| Formula | Symmetry | Case | Functional | Result | experimental value |
|---|---|---|---|---|---|
| monoclinic Ag3ScZrTe5 | C2/m, monoclinic | - | r²SCAN+rVV10 | formation enthalpy -0.66 eV atom⁻¹ | - |
| trigonal Ir4Si3 | P-3m1, trigonal | - | r2SCAN | mass density 14.25 g/cm^3; decomposition energy ΔEd (compound minus competing phases) 120 meV/atom; atomisation energy per atom 6.65 eV atom⁻¹; DOS at the Fermi level 0.17 per eV per atom | - |
| monoclinic Ba3In2P4 | C2/c, monoclinic | - | HSEsol | formation enthalpy -0.96 eV atom⁻¹ | - |
| trigonal SrGa2O3Cl2 | P-3, trigonal | - | r²SCANh | computed bandgap energy 3.92 eV | - |
| orthorhombic HfMn4Si3 | Cmcm, orthorhombic | element: N | the filling of voids (a learned potential's choice of filling) | inserted N per f.u. 1 | - |
| α-GeSe | Pnma | - | optB86b-vdW | mass density 5.41 g/cm^3; decomposition energy ΔEd (compound minus competing phases) 6 meV/atom | density = 5.6 g/cm³ (orthorhombic, 298 K) |
| Cu2VO5 | Pnnm | - | r²SCAN+U | formation enthalpy -1.34 eV atom⁻¹ | - |
| monoclinic YNb3O6 | Cm, monoclinic | - | r2SCAN | mean atomic volume 13.2 A^3/atom | - |